With r2SCAN, we obtain for Rb2CuAgHfTe4 (C222, #21) a shear modulus (Hill average) of 12.36 GPa, a Young's modulus (Hill average) of 31.32 GPa, an energy of mixing from Rb2Cu2HfTe4 and Rb2Ag2HfTe4 in the C222 structure of -2.108 meV/atom, a Poisson's ratio (Hill average) of 0.267, a longitudinal speed of sound in a polycrystal of 2.625 km/s and a transverse speed of sound in a polycrystal of 1.480 km/s.
With PET-MAD-S 1.6+D3(BJ) (machine-learned potential), we obtain for Sn3S4Se2 (C2/m, #12) a shear modulus (Hill average) of 20.06 GPa, a Young's modulus (Hill average) of 51.03 GPa and a Poisson's ratio (Hill average) of 0.272.
With PET-OMat-S (machine-learned potential), we obtain for Mg8Bi (I4/mmm) a shear modulus (Hill average) of 15.98 GPa, a Young's modulus (Hill average) of 42.29 GPa, an elastic constant C11 of 63.64 GPa, an elastic constant C12 of 29.94 GPa, an elastic constant C13 of 28.30 GPa and an elastic constant C33 of 59.18 GPa.
With PET-MAD-S 1.6 (machine-learned potential), we obtain for Sc2LiAgHf2Se8 (Imm2, #44) a shear modulus (Hill average) of 20.30 GPa, a Young's modulus (Hill average) of 54.20 GPa, a highest zone-centre vibration of the computed cell of 337.4 cm⁻¹, an energy of mixing from ScLiHfSe4 and ScAgHfSe4 in the Imma structure of 0.299 meV/atom, a Poisson's ratio (Hill average) of 0.335 and a longitudinal speed of sound in a polycrystal of 3.773 km/s.
With PET-MAD-S 1.6 (machine-learned potential), we obtain for HfPd4Zn5 (P4/mmm, #123) a shear modulus (Hill average) of 32.57 GPa, a Young's modulus (Hill average) of 90.15 GPa, an elastic constant C11 of 137.9 GPa, an elastic constant C12 of 130.5 GPa, an elastic constant C13 of 117.7 GPa and an elastic constant C33 of 156.7 GPa.
Calculations on Ti3InN (C2/m, #12) with PET-OMAD-S (machine-learned potential) yield a shear modulus (Hill average) of 63.76 GPa, a Young's modulus (Hill average) of 164.2 GPa, a Poisson's ratio (Hill average) of 0.288, a longitudinal speed of sound in a polycrystal of 5.894 km/s, a transverse speed of sound in a polycrystal of 3.218 km/s and an elastic Debye temperature of 436.2 K.
Calculations on BaSeS (Cc, #9) with PBEsol yield a shear modulus (Hill average) of 12.55 GPa, a Young's modulus (Hill average) of 33.90 GPa, a highest zone-centre vibration of the computed cell of 329.5 cm⁻¹, an energy of mixing from BaS2 and BaSe2 in the C2/c structure of 20.12 meV/atom, a Poisson's ratio (Hill average) of 0.350 and a longitudinal speed of sound in a polycrystal of 3.456 km/s.
With PET-OMat-S (machine-learned potential), we obtain for Zr4AsN2S (P-6m2, #187) a shear modulus (Hill average) of 98.34 GPa, a Young's modulus (Hill average) of 246.1 GPa, an elastic constant C11 of 265.0 GPa, an elastic constant C12 of 96.76 GPa, an elastic constant C13 of 117.2 GPa and an elastic constant C33 of 299.8 GPa.
Calculations on Cu2HfSe2Te (C2/m, #12) with PET-OMat-S (machine-learned potential) yield a shear modulus (Hill average) of 20.36 GPa, a Young's modulus (Hill average) of 52.16 GPa, a Poisson's ratio (Hill average) of 0.281, a longitudinal speed of sound in a polycrystal of 3.097 km/s, a transverse speed of sound in a polycrystal of 1.709 km/s and an elastic Debye temperature of 198.0 K.
With PET-OMat-S (machine-learned potential), we obtain for Co4Pd8Ni3Pt (R3m) a shear modulus (Hill average) of 68.84 GPa, a Young's modulus (Hill average) of 182.6 GPa, an elastic constant C11 of 281.2 GPa, an elastic constant C12 of 127.9 GPa, an elastic constant C13 of 113.3 GPa and an elastic constant C33 of 301.3 GPa.
With PET-OMat-S (machine-learned potential), we obtain for Mn4Ir2Co4CuAuAl4 (I-42m, #121) a shear modulus (Hill average) of 70.72 GPa, a Young's modulus (Hill average) of 186.1 GPa, a highest zone-centre vibration of the computed cell of 338.8 cm⁻¹, an energy of mixing from Mn2IrCo2CuAl2 and Mn2IrCo2AuAl2 in the P-4m2 structure of -0.557 meV/atom, a Poisson's ratio (Hill average) of 0.316 and a longitudinal speed of sound in a polycrystal of 5.212 km/s.
With MACE-MPA-0 (machine-learned potential), we obtain for TiVInC (P63mc, #186) a shear modulus (Hill average) of 75.76 GPa, a Young's modulus (Hill average) of 195.4 GPa, an elastic constant C11 of 243.8 GPa, an elastic constant C12 of 97.94 GPa, an elastic constant C13 of 98.14 GPa and an elastic constant C33 of 326.2 GPa.
With MEAM (force field), we obtain for Mn4Fe4Co (I4/mmm, #139) a shear modulus (Hill average) of 62.77 GPa, a Young's modulus (Hill average) of 166.6 GPa, an elastic constant C11 of 209.3 GPa, an elastic constant C12 of 134.0 GPa, an elastic constant C13 of 141.3 GPa and an elastic constant C33 of 196.2 GPa.
Calculations on RuNbO4 (P-421m) with MACE-MPA-0 (machine-learned potential) yield a shear modulus (Hill average) of 74.41 GPa, a Young's modulus (Hill average) of 201.7 GPa, an elastic constant C11 of 293.4 GPa, an elastic constant C12 of 234.8 GPa, an elastic constant C13 of 174.9 GPa and an elastic constant C33 of 336.7 GPa.
With MACE-MPA-0 (machine-learned potential), we obtain for Sc2NiCu6 (C2/m, #12) a shear modulus (Hill average) of 33.87 GPa, a Young's modulus (Hill average) of 91.68 GPa, a Poisson's ratio (Hill average) of 0.353, a longitudinal speed of sound in a polycrystal of 4.608 km/s, a transverse speed of sound in a polycrystal of 2.194 km/s and an elastic Debye temperature of 305.6 K.
Calculations on Nb4AlC2As (P-6m2, #187) with SevenNet-0 (machine-learned potential) yield a shear modulus (Hill average) of 60.47 GPa, a Young's modulus (Hill average) of 162.3 GPa, an elastic constant C11 of 240.2 GPa, an elastic constant C12 of 131.1 GPa, an elastic constant C13 of 131.2 GPa and an elastic constant C33 of 273.9 GPa.
Calculations on ordered In0.8Ga0.2P0.8Sb0.2 (Imm2, #44) with r2SCAN yield a shear modulus (Hill average) of 32.98 GPa, a Young's modulus (Hill average) of 84.54 GPa, a Poisson's ratio (Hill average) of 0.282, a Vickers hardness (empirical estimate) of 4.980 GPa and a longitudinal speed of sound in a polycrystal of 4.708 km/s.
Calculations on WNi2Si3 (Pmc21, #26) with PET-OMat-S (machine-learned potential) yield a shear modulus (Hill average) of 90.94 GPa, a Young's modulus (Hill average) of 233.8 GPa, a highest zone-centre vibration of the computed cell of 438.5 cm⁻¹, a Poisson's ratio (Hill average) of 0.285, a longitudinal speed of sound in a polycrystal of 6.085 km/s and a transverse speed of sound in a polycrystal of 3.335 km/s.
Calculations on ordered Cd0.2Zn0.8O (I-4, #82) with PBEsol yield a shear modulus (Hill average) of 33.51 GPa, a Young's modulus (Hill average) of 92.89 GPa, an elastic constant C11 of 170.6 GPa, an elastic constant C12 of 110.9 GPa and an elastic constant C13 of 125.3 GPa.
Calculations on ordered Hf0.5Zr0.5STe (P2/m, #10) with MACE-MPA-0+D3(BJ) (machine-learned potential) yield a shear modulus (Hill average) of 19.07 GPa, a Young's modulus (Hill average) of 46.59 GPa and a Poisson's ratio (Hill average) of 0.222.
Calculations on Hf2TiPt2NiAl3 (Amm2) with PET-OMat-S (machine-learned potential) yield a shear modulus (Hill average) of 67.17 GPa, a Young's modulus (Hill average) of 175.3 GPa, a highest zone-centre vibration of the computed cell of 314.4 cm⁻¹, a Poisson's ratio (Hill average) of 0.305, a longitudinal speed of sound in a polycrystal of 4.783 km/s and a transverse speed of sound in a polycrystal of 2.534 km/s.
Calculations on Pt4PdAu (P4/mmm, #123) with PET-MAD-S 1.6 (machine-learned potential) yield a shear modulus (Hill average) of 36.18 GPa, a Young's modulus (Hill average) of 102.1 GPa, an elastic constant C11 of 254.4 GPa, an elastic constant C12 of 154.7 GPa, an elastic constant C13 of 170.8 GPa and an elastic constant C33 of 220.8 GPa.
Calculations on CsRbHg3Sn2S8 (P1, #1) with MACE-MPA-0 (machine-learned potential) (remark: doubtful: it relaxed to a cell whose proportions differ from the given one's by over 8%) yield a shear modulus (Hill average) of 3.92 GPa, a Young's modulus (Hill average) of 10.17 GPa, a highest zone-centre vibration of the computed cell of 339.7 cm⁻¹, a Poisson's ratio (Hill average) of 0.297, a longitudinal speed of sound in a polycrystal of 1.761 km/s and a transverse speed of sound in a polycrystal of 0.946 km/s.
Calculations on ordered Cd0.6Hg0.4S0.4Te0.6 (Cm, #8) with PET-OMat-S (machine-learned potential) yield a shear modulus (Hill average) of 14.17 GPa, a Young's modulus (Hill average) of 37.89 GPa, a Poisson's ratio (Hill average) of 0.337, a longitudinal speed of sound in a polycrystal of 3.068 km/s, a transverse speed of sound in a polycrystal of 1.523 km/s and an elastic Debye temperature of 159.9 K.
Calculations on CuAgAl2Te4 (I-4, #82) with BEEF-vdW yield a shear modulus (Hill average) of 18.67 GPa, a Young's modulus (Hill average) of 48.92 GPa, an energy of mixing from CuAlTe2 and AgAlTe2 in the I-42d structure of 6.83 meV/atom, a Poisson's ratio (Hill average) of 0.310, a longitudinal speed of sound in a polycrystal of 3.673 km/s and a transverse speed of sound in a polycrystal of 1.927 km/s.
Calculations on NiPt7Al4 (Pm, #6) with PET-OMat-S (machine-learned potential) yield a shear modulus (Hill average) of 66.36 GPa, a Young's modulus (Hill average) of 178.8 GPa, a highest zone-centre vibration of the computed cell of 333.1 cm⁻¹, an energy of mixing from Ni2Al and Pt2Al in the Pnma structure of -9.653 meV/atom, a Poisson's ratio (Hill average) of 0.347 and a longitudinal speed of sound in a polycrystal of 4.407 km/s.
With MACE-MPA-0 (machine-learned potential), we obtain for La3Au2 (Fmmm) a shear modulus (Hill average) of 18.12 GPa, a Young's modulus (Hill average) of 48.22 GPa, an elastic constant C11 of 72.36 GPa, an elastic constant C12 of 36.93 GPa, an elastic constant C13 of 34.82 GPa and an elastic constant C33 of 69.21 GPa.
Calculations on Mg2Ge3O8 (P63mc, #186) with SevenNet-l3i5 (machine-learned potential) yield a shear modulus (Hill average) of 69.00 GPa, a Young's modulus (Hill average) of 178.8 GPa, an elastic constant C11 of 301.9 GPa, an elastic constant C12 of 123.1 GPa, an elastic constant C13 of 80.19 GPa and an elastic constant C33 of 191.8 GPa.
Calculations on In2Ga2S5Se (C2) with PET-OMat-S (machine-learned potential) yield a shear modulus (Hill average) of 19.28 GPa, a Young's modulus (Hill average) of 53.04 GPa, a Poisson's ratio (Hill average) of 0.375, a longitudinal speed of sound in a polycrystal of 4.529 km/s, a transverse speed of sound in a polycrystal of 2.024 km/s and an elastic Debye temperature of 244.6 K.
Calculations on NbOBrI2 (C2, #5) with rVV10 yield a shear modulus (Hill average) of 11.57 GPa, a Young's modulus (Hill average) of 29.24 GPa and a Poisson's ratio (Hill average) of 0.263.
With PET-OMat-S (machine-learned potential), we obtain for Zr3Ta3NiGe2 (P-62m, #189) a shear modulus (Hill average) of 71.41 GPa, a Young's modulus (Hill average) of 185.6 GPa, an elastic constant C11 of 254.0 GPa, an elastic constant C12 of 99.88 GPa, an elastic constant C13 of 114.1 GPa and an elastic constant C33 of 225.2 GPa.
Calculations on LiRuO3 (Pnma, #62) with MACE-MPA-0 (machine-learned potential) yield a shear modulus (Hill average) of 69.39 GPa, a Young's modulus (Hill average) of 177.4 GPa, a Poisson's ratio (Hill average) of 0.278, a longitudinal speed of sound in a polycrystal of 6.549 km/s, a transverse speed of sound in a polycrystal of 3.629 km/s and an elastic Debye temperature of 561.8 K.